DFT results

Compound & Symmetry & Case & Theory & Remark & Result \\
\hline
NH2 on Cl-precovered Rh(111) (7.0 Cl/nm²) & - & 1.01 nm² cell & optB88-vdW//rev-vdW-DF2 & the same calculation in rev-vdW-DF2 missed its lab check on clean surfaces & formation energy relative to NH3(g) and H2(g) 0.05 eV; weakening of adsorption relative to the clean surface (positive if weaker) 0.53 eV \\
oxygen interstitial in a-InGaZnO4 & - & at a site where it rests at charge 0 as a peroxide ion, with O bonded to Zn at 1.94 Å, In at 2.19 Å, and O bonded to In at 2.16 Å, In at 2.20 Å, In at 2.30 Å & HSE06 & a learned potential made the glass; not checked against measurements, and a related check on crystals missed; one site in one model & transition level (0/2-) above Ev 1.85 eV \\
non-crystalline SiO2 with 4.1 surface OH groups per square nanometer & - & H2O adsorbed on a full inhibitor layer of butylphosphonic acid (bound by BuPO3H2 + OH* → PC4H10O3* + H2O; 3.4 per nm²), 1.45 nm² cell & HSE06-D3(BJ)//r2SCAN+rVV10 & r2SCAN+rVV10 missed its lab check on layers' densities and losses; one patch of a glass that a learned potential made; the slab has a lower form & molecular ΔE_ads (negative for binding) -0.84 eV \\
β-Ga2O3 & C2/m & Re on Ga's site, on the 4i site with 6 O neighbours at a mean 2.00 Å & HSE06 & a further charge may be stable & lowest stable charge state 0.00 e \\